Formula  Space group  Case  Method  Remark  Result
HfS2  R-3m  p-type carriers  HSE06 + SOC  -  thermopower S with 1e+18 carriers/cm³ at 300 K 603 uV/K; thermopower S with 1e+19 carriers/cm³ at 300 K 405 uV/K; thermopower S with 1e+20 carriers/cm³ at 300 K 207 uV/K; thermopower S with 1e+21 carriers/cm³ at 300 K 52 uV/K
BaScF5  C2/c  conduction-band electrons  r2SCAN + SOC  The electrons are so heavy that they may hop rather than move in bands, which the calculation assumes  thermopower S with 1e+18 carriers/cm³ at 300 K -788 uV/K; thermopower S with 1e+19 carriers/cm³ at 300 K -590 uV/K; thermopower S with 1e+20 carriers/cm³ at 300 K -392 uV/K; thermopower S with 1e+21 carriers/cm³ at 300 K -196 uV/K
B3 BeTe  -  conduction-band electrons  HSE06 + SOC  -  thermopower S with 1e+18 carriers/cm³ at 300 K -492 uV/K; thermopower S with 1e+19 carriers/cm³ at 300 K -296 uV/K; thermopower S with 1e+20 carriers/cm³ at 300 K -122 uV/K; thermopower S with 1e+21 carriers/cm³ at 300 K -34 uV/K
Cs2KAl3F12  R-3m  p-type carriers  HSE06 + SOC  The holes are so heavy that they may hop rather than move in bands, which the calculation assumes  thermopower S with 1e+18 carriers/cm³ at 300 K 871 uV/K; thermopower S with 1e+19 carriers/cm³ at 300 K 673 uV/K; thermopower S with 1e+20 carriers/cm³ at 300 K 474 uV/K; thermopower S with 1e+21 carriers/cm³ at 300 K 275 uV/K
BaLaAgO3  P2_1/m  conduction-band electrons  r2SCAN + SOC  -  thermopower S with 1e+18 carriers/cm³ at 300 K -512 uV/K; thermopower S with 1e+19 carriers/cm³ at 300 K -317 uV/K; thermopower S with 1e+20 carriers/cm³ at 300 K -150 uV/K; thermopower S with 1e+21 carriers/cm³ at 300 K -68 uV/K
Zn2TeS  P-4m2  holes  HSE06 + SOC  -  thermopower S with 1e+18 carriers/cm³ at 300 K 362 uV/K; thermopower S with 1e+19 carriers/cm³ at 300 K 182 uV/K; thermopower S with 1e+20 carriers/cm³ at 300 K 83 uV/K; thermopower S with 1e+21 carriers/cm³ at 300 K 58 uV/K
Ti(AsO4)F  C2/c  holes  HSE06 + SOC  -  thermopower S with 1e+18 carriers/cm³ at 300 K 640 uV/K; thermopower S with 1e+19 carriers/cm³ at 300 K 442 uV/K; thermopower S with 1e+20 carriers/cm³ at 300 K 249 uV/K; thermopower S with 1e+21 carriers/cm³ at 300 K 92 uV/K
Ag3TaS4  P-43m  conduction-band electrons  r2SCAN + SOC  -  thermopower S with 1e+18 carriers/cm³ at 300 K -482 uV/K; thermopower S with 1e+19 carriers/cm³ at 300 K -296 uV/K; thermopower S with 1e+20 carriers/cm³ at 300 K -173 uV/K; thermopower S with 1e+21 carriers/cm³ at 300 K -75 uV/K
Cd3Zn2TeSe4  Imm2  conduction-band electrons  HSE06 + SOC  -  thermopower S with 1e+18 carriers/cm³ at 300 K -222 uV/K; thermopower S with 1e+19 carriers/cm³ at 300 K -75 uV/K
AuBS2  C2/c  electrons  r2SCAN + SOC  -  thermopower S with 1e+18 carriers/cm³ at 300 K -649 uV/K; thermopower S with 1e+19 carriers/cm³ at 300 K -451 uV/K; thermopower S with 1e+20 carriers/cm³ at 300 K -257 uV/K; thermopower S with 1e+21 carriers/cm³ at 300 K -88 uV/K
AgBiTe2  R-3m  conduction-band electrons  HSE06 + SOC  -  thermopower S with 1e+18 carriers/cm³ at 300 K -177 uV/K; thermopower S with 1e+19 carriers/cm³ at 300 K -282 uV/K; thermopower S with 1e+20 carriers/cm³ at 300 K -120 uV/K; thermopower S with 1e+21 carriers/cm³ at 300 K -41 uV/K
sodalite-type Ca4Al6O12Te  -  p-type carriers  HSE06 + SOC  The holes are so heavy that they may hop rather than move in bands, which the calculation assumes  thermopower S with 1e+18 carriers/cm³ at 300 K 777 uV/K; thermopower S with 1e+19 carriers/cm³ at 300 K 579 uV/K; thermopower S with 1e+20 carriers/cm³ at 300 K 380 uV/K; thermopower S with 1e+21 carriers/cm³ at 300 K 174 uV/K
C2H3AgN4  C2/c  holes  r2SCAN + SOC  -  thermopower S with 1e+18 carriers/cm³ at 300 K 719 uV/K; thermopower S with 1e+19 carriers/cm³ at 300 K 520 uV/K; thermopower S with 1e+20 carriers/cm³ at 300 K 322 uV/K; thermopower S with 1e+21 carriers/cm³ at 300 K 123 uV/K
Tb2MgGe2  P4/mbm  p-type carriers  HSE06  -  thermopower S with 1e+18 carriers/cm³ at 300 K 2 uV/K; thermopower S with 1e+19 carriers/cm³ at 300 K 2 uV/K; thermopower S with 1e+20 carriers/cm³ at 300 K 2 uV/K; thermopower S with 1e+21 carriers/cm³ at 300 K 2 uV/K
LiAuF4  C2/c  conduction-band electrons  r2SCAN + SOC  -  thermopower S with 1e+18 carriers/cm³ at 300 K -771 uV/K; thermopower S with 1e+19 carriers/cm³ at 300 K -573 uV/K; thermopower S with 1e+20 carriers/cm³ at 300 K -379 uV/K; thermopower S with 1e+21 carriers/cm³ at 300 K -201 uV/K
GaSbO4  Cmmm  electrons  r2SCAN + SOC  -  thermopower S with 1e+18 carriers/cm³ at 300 K -314 uV/K; thermopower S with 1e+19 carriers/cm³ at 300 K -136 uV/K; thermopower S with 1e+20 carriers/cm³ at 300 K -36 uV/K
NH4CsF2  Pnma  conduction-band electrons  r2SCAN + SOC  -  thermopower S with 1e+18 carriers/cm³ at 300 K -408 uV/K; thermopower S with 1e+19 carriers/cm³ at 300 K -217 uV/K; thermopower S with 1e+20 carriers/cm³ at 300 K -72 uV/K
LiSrAl3N4  P-1  holes  HSE06 + SOC  -  thermopower S with 1e+18 carriers/cm³ at 300 K 569 uV/K; thermopower S with 1e+19 carriers/cm³ at 300 K 372 uV/K; thermopower S with 1e+20 carriers/cm³ at 300 K 184 uV/K; thermopower S with 1e+21 carriers/cm³ at 300 K 40 uV/K
CdAl4O7  C2/c  p-type carriers  r2SCAN + SOC  -  thermopower S with 1e+18 carriers/cm³ at 300 K 691 uV/K; thermopower S with 1e+19 carriers/cm³ at 300 K 493 uV/K; thermopower S with 1e+20 carriers/cm³ at 300 K 293 uV/K; thermopower S with 1e+21 carriers/cm³ at 300 K 81 uV/K
Cu2BeGeTe4  I-4  holes  r2SCAN + SOC  The undoped crystal's own electrons and holes change the coefficient by 10 μV/K or more up to 10¹⁹ per cm³ at 300 K, up to 10²⁰ at 600 K and up to 10²⁰ at 900 K, and the second set's often at heavier doping and lower temperature too. Those values, of which some even have their sign reversed, hang on the gap, and on giving electrons and holes the same relaxation time. r2SCAN usually makes a gap too narrow. HSE06 gives these bands a gap of 0.52 eV  thermopower S with 1e+18 carriers/cm³ at 300 K -7 uV/K; thermopower S with 1e+19 carriers/cm³ at 300 K 157 uV/K; thermopower S with 1e+20 carriers/cm³ at 300 K 85 uV/K; thermopower S with 1e+21 carriers/cm³ at 300 K 33 uV/K
Ag4(SO4)Te  P2_13  conduction-band electrons  HSE06 + SOC  -  thermopower S with 1e+18 carriers/cm³ at 300 K -353 uV/K; thermopower S with 1e+19 carriers/cm³ at 300 K -168 uV/K; thermopower S with 1e+20 carriers/cm³ at 300 K -49 uV/K
MgSiO3 post-perovskite  Cmcm  p-type carriers  HSE06 + SOC  -  thermopower S with 1e+18 carriers/cm³ at 300 K 742 uV/K; thermopower S with 1e+19 carriers/cm³ at 300 K 544 uV/K; thermopower S with 1e+20 carriers/cm³ at 300 K 350 uV/K; thermopower S with 1e+21 carriers/cm³ at 300 K 177 uV/K
Cs2CO3  Pnma  holes  HSE06 + SOC  The holes are so heavy that they may hop rather than move in bands, which the calculation assumes  thermopower S with 1e+18 carriers/cm³ at 300 K 774 uV/K; thermopower S with 1e+19 carriers/cm³ at 300 K 576 uV/K; thermopower S with 1e+20 carriers/cm³ at 300 K 378 uV/K; thermopower S with 1e+21 carriers/cm³ at 300 K 180 uV/K
MgZnO2  Pmc21  holes  r2SCAN + SOC  -  thermopower S with 1e+18 carriers/cm³ at 300 K 707 uV/K; thermopower S with 1e+19 carriers/cm³ at 300 K 509 uV/K; thermopower S with 1e+20 carriers/cm³ at 300 K 313 uV/K; thermopower S with 1e+21 carriers/cm³ at 300 K 137 uV/K
Ag2Te2O7  Imma  p-type carriers  r2SCAN + SOC  The undoped crystal's own electrons and holes change the coefficient by 10 μV/K or more up to 10²¹ per cm³ at 300 K, up to 10²¹ at 600 K and up to 10²¹ at 900 K, and the second set's often at heavier doping and lower temperature too. Those values, of which some even have their sign reversed, hang on the overlap, and on giving electrons and holes the same relaxation time. r2SCAN can close a real gap. HSE06 gives these bands a gap of 0.65 eV; The holes are so heavy that they may hop rather than move in bands, which the calculation assumes  thermopower S with 1e+18 carriers/cm³ at 300 K -67 uV/K; thermopower S with 1e+19 carriers/cm³ at 300 K -66 uV/K; thermopower S with 1e+20 carriers/cm³ at 300 K -51 uV/K; thermopower S with 1e+21 carriers/cm³ at 300 K 70 uV/K
YBi2InO6  P2_1/c  p-type carriers  HSE06 + SOC  -  thermopower S with 1e+18 carriers/cm³ at 300 K 738 uV/K; thermopower S with 1e+19 carriers/cm³ at 300 K 540 uV/K; thermopower S with 1e+20 carriers/cm³ at 300 K 343 uV/K; thermopower S with 1e+21 carriers/cm³ at 300 K 156 uV/K
NaBS2  R-3c  p-type carriers  HSE06 + SOC  -  thermopower S with 1e+18 carriers/cm³ at 300 K 517 uV/K; thermopower S with 1e+19 carriers/cm³ at 300 K 323 uV/K; thermopower S with 1e+20 carriers/cm³ at 300 K 158 uV/K; thermopower S with 1e+21 carriers/cm³ at 300 K 52 uV/K
vacancy-ordered double perovskite Cs2PtCl6  Fm-3m  holes  r2SCAN + SOC  The holes are so heavy that they may hop rather than move in bands, which the calculation assumes  thermopower S with 1e+18 carriers/cm³ at 300 K 741 uV/K; thermopower S with 1e+19 carriers/cm³ at 300 K 543 uV/K; thermopower S with 1e+20 carriers/cm³ at 300 K 344 uV/K; thermopower S with 1e+21 carriers/cm³ at 300 K 144 uV/K
β′-MoO3  -  conduction-band electrons  r2SCAN + SOC  -  thermopower S with 1e+18 carriers/cm³ at 300 K -563 uV/K; thermopower S with 1e+19 carriers/cm³ at 300 K -368 uV/K; thermopower S with 1e+20 carriers/cm³ at 300 K -189 uV/K; thermopower S with 1e+21 carriers/cm³ at 300 K -40 uV/K
Ba2LaTaO6  P21/c  electrons  r2SCAN + SOC  -  thermopower S with 1e+18 carriers/cm³ at 300 K -579 uV/K; thermopower S with 1e+19 carriers/cm³ at 300 K -383 uV/K; thermopower S with 1e+20 carriers/cm³ at 300 K -199 uV/K; thermopower S with 1e+21 carriers/cm³ at 300 K -76 uV/K
Rb2Sn2O3  R-3m  p-type carriers  HSE06 + SOC  -  thermopower S with 1e+18 carriers/cm³ at 300 K 320 uV/K; thermopower S with 1e+19 carriers/cm³ at 300 K 142 uV/K; thermopower S with 1e+20 carriers/cm³ at 300 K 41 uV/K
CaTeO4  Pbcn  conduction-band electrons  HSE06 + SOC  -  thermopower S with 1e+18 carriers/cm³ at 300 K -417 uV/K; thermopower S with 1e+19 carriers/cm³ at 300 K -226 uV/K; thermopower S with 1e+20 carriers/cm³ at 300 K -77 uV/K